Within r2SCAN on HSE06 geometries, Lu(Hf)–Ti(Hf) in baddeleyite-type HfO2 (charge +1, spin 1, about C1 symmetry, nucleus: Hf with 7 O at 2.03 to 2.21 Å, 4.46 Å from the atom with the most spin) is found to have a net spin on the atom (in its Voronoi cell) of -0.015 electrons.

the transition state of the gas-phase protolysis Ru(CH2CHCH2)2(cod) + N2H4 → Ru(CH2CHCH2)(NH2NH)(cod) + CH3CHCH2 (singlet path; cod: 1,5-cyclooctadiene) was studied in ωB97X-D3(BJ), where its magnitude of the imaginary frequency equals 1104 cm-1 and its total Hirshfeld charge on the first reactant's atoms equals 0.03 e.

Y/Nb co-substituted Pca2₁ HfO2 (Y on 6.25% of cation sites, Nb on 6.25% of cation sites) ((001) layer under equibiaxial strain of -2%, one Hf28Y2Nb2O64 special quasi-random cell, domain-wall-free switching with interchange of spacer and polar sublayers) was studied in r2SCAN+rVV10 (remark: not checked against measurements), where its switching barrier equals 73.9 meV per formula unit, its energy of the reversed state relative to the start, with the dopants left in place equals -1.4 meV per formula unit and its spontaneous polarization (half the charge switched along c) equals 60.2 μC/cm².

A Zn atom (neighbours O at 2.01, 2.02 and 2.06 Å; H at 1.69 Å; nearest metal Zn at 2.88 Å; 1.69 Å from the defect) at an O vacancy holding one H (charge +1; as H on metal; the missing O was bonded to 1 Ga and 3 Zn; nearest metals Zn at 1.8 Å, Zn at 1.8 Å, Zn at 2.7 Å, Zn at 2.9 Å and Ga at 2.9 Å) in a-InGaZnO (In:Ga:Zn = 1:3:6) was studied in HSE06 ΔSCF on r2SCAN geometries (remark: not checked against measurements; a learned potential made the glass; includes a lasting rearrangement of the glass; without the cell's charged background, about 0.2 eV higher per unit of positive charge), where its core-level Zn 2p binding-energy shift (relative to its element's mean in the defect-free film) equals 0.46 eV.

A Ga atom (neighbours O at 1.81, 1.82 and 1.86 Å; nearest metal Ga at 2.85 Å; 1.98 Å from the defect) with the most spin in its sphere at an O vacancy with one H 3.4 Å away (charge 0; as H on metal; the missing O was bonded to 2 Ga and 1 Zn; the metals nearest to the vacant site are Ga at 1.3 Å, Ga at 2.0 Å, Zn at 2.6 Å, Zn at 3.1 Å and Zn at 3.4 Å) in a-InGaZnO (In:Ga:Zn = 1:1:2) was studied in HSE06 on r2SCAN geometries (remark: a learned potential made the glass; this form is never the stable one in HSE06), where its net s spin on the atom (in its PAW sphere) equals 0.059 electrons, its net p spin on the atom (in its PAW sphere) equals 0.099 electrons and its net d spin on the atom (in its PAW sphere) equals 0.014 electrons.

Within HSE06 on r2SCAN+rVV10 geometries, polar orthorhombic ZrO2 (space group Pca2₁) (biaxial strain +1% in the (101) film plane, domain-wall-free polarization switching through the t-phase) (remark: not checked against measurements) is found to have a switching barrier of 35.7 meV per formula unit.

Within RPBE//rev-vdW-DF2, the reaction CoCp(CO)2(g) + 4 SiH3Cl(g) → CoSi2(s) + CpH(g) + 2 SiCl2(g) + 2 CO(g) + 11/2 H2(g) (remark: this method missed its lab check, putting depositions too far uphill) is found to have an electronic reaction energy of 2.79 eV, a reaction free energy with each gas at 1 bar (200 °C) of -0.78 eV, a reaction free energy with each gas at 1 bar (300 °C) of -1.45 eV and a reaction free energy with each gas at 1 bar (400 °C) of -2.12 eV.

Within LAK ΔSCF on r2SCAN geometries, an O atom (bonded to 1 H at 0.98 Å, 1 Ti at 2.18 Å and 2 Zr at 2.32 to 2.50 Å; bonded to the added H; 2.0 Å into the amorphous ZrO2 from the electrode's outer plane) at interstitial H (2.0 Å into the amorphous ZrO2 from the electrode's outer plane) in a stack of TiN(001)/a-ZrO2/TiN(001) stack with 5.2 extra O atoms per nm² (remark: atoms' shifts narrowly missed their lab check; one small model of the interface; the shift's zero is unsure by a few tenths of an eV) is found to have a core-level O 1s binding-energy shift (relative to the mean line 3 to 5.5 Å from the metal in the amorphous ZrO2 without the defect) of 1.96 eV.

Within rev-vdW-DF2//r2SCAN+rVV10, the etch step F2(g) → F (on a further Si and a further Ge) + F (on the site's own Ge), with the surface's Si-Ge parted (the first reaction of F2 near the Ge-Ge back bond of (*Ge)GeF3; once the site has reacted with 2 F2) on 2×1-reconstructed Si0.5Ge0.5(100) surface, one F per dimer atom (periodic surface cell, 1.22 nm² in area) (remark: not checked against measurements; one random arrangement of the alloy) is found to have an adsorption energy before reaction (negative if bound) of -0.08 eV and a reaction energy (from the separated reactants to the product) of -5.79 eV.

an unsupported orthorhombic GeO2(110) film (α-PbO2 type, Pbcn, 4 cation layers) (indexing cell 4.3 Å × 5.3 Å × 4.8 Å, H2O uptake of 3 per 33 Å² per side) was studied in one-shot HSE06 on r2SCAN+rVV10 orbitals and geometries (remark: not checked against measurements), where its energy relative to the bulk rutile (P42/mnm) phase and free H2O at 0 K equals -23.9 meV per cation and its energy of the crystal that it was cut from relative to the bulk rutile (P42/mnm) phase equals 115 meV per cation.

A surface Ga atom (bonded to 3 As, and to O of the adsorbate; 0.4 Å below the adsorbate-free surface's top heavy atom) beside intact adsorbed hexafluoroacetylacetone (enol) on bare GaAs(110) surface (areal coverage of 0.74 per square nanometer) was studied in HSE06 ΔSCF on r2SCAN+rVV10 geometries (remark: its lab check passed, but had no case like this; its calibration, in a metal, may not carry over), where its core-level Ga 2p3/2 binding energy (from the vacuum level of the adsorbate-free surface, calibrated to one measured line) equals 1121.86 eV.

Within LDA, an α-In2Se3-type monolayer of In2SeTe2 (Te-In-Se-In-Te from the bottom) (in a form that is polar, but stacked as AbBaC, on the polar form's lattice) (remark: not checked against measurements; the gap closes away from the polar form, so it's sensitive to the k-mesh) is found to have an energy relative to the polar form of 19.16 meV per 5-atom cell.

Within rev-vdW-DF2//r2SCAN+rVV10, initially clean Si(111)-(2×2) adatom–rest-atom surface after adsorption of 3.9 Cl atoms per nm² (periodic surface cell, 1.53 nm² in area) (remark: r2SCAN+rVV10 missed its lab check on level shifts) is found to have a shift of the vacuum level from the unmodified surface (against the potential deep in the slab) of 0.52 eV.

the gas-phase ligand exchange WH2Cp2 + SiH3N(CH3)2 → WH(N(CH3)2)Cp2 + SiH4 was studied in r2SCAN-D4//ωB97X-D3(BJ) (remark: not checked against measurements), where its reaction enthalpy at 298 K equals 68.2 kJ/mol.

Within r2SCAN with half a core hole, an O atom (neighbours Ga at 1.81 Å (which has 4 O), Ga at 1.83 Å (4 O), Zn at 2.27 Å (5 O)) in amorphous Ga-Zn oxide (Ga:Zn = 5:1) (defect-free, quenched sample 7, 1 eV broadening, energy scale calibrated to ZnO's measured peak) (remark: not checked against measurements; a learned potential made the glass) is found to have a peak cross-section of the O K-edge absorption (1st of 2 peaks) of 1.16 Mb and a peak cross-section of the O K-edge absorption (2nd of 2 peaks) of 1.14 Mb.

Within HSE06, S-decorated O vacancy near the interface of amorphous La2O3 on amorphous SiO2 (1.8 angstroms inside the La2O3 (amorphous) from interface 1) (remark: one site in one model; one charge is only metastable; the glass itself may hold the carrier; the defect moves or rebonds away from this site; includes a wider rearrangement of the stack; its depth differs with its charge; this method missed its lab check) is found to have a transition level above valence band of amorphous La2O3 (0/-1) of 5.06 eV.